We ran ωB97X-D3(BJ) on gaseous SiF3I (name: trifluoroiodosilane) and found that its charge on the Si atom from Hirshfeld population analysis (HPA) is 0.53 e, its per-atom F Hirshfeld charge is -0.18 e and its charge on the I atom from Hirshfeld population analysis (HPA) is 0.00 e.
When gaseous SiCl3(StBu) (name: (tert-butanethiolato)trichlorosilane) is calculated with ωB97X-D3(BJ), the charge on the Si atom from Hirshfeld population analysis (HPA) is 0.31 e, the per-atom Cl Hirshfeld charge is -0.10 e and the Hirshfeld charge on the tert-butanethiolato ligand is 0.00 e.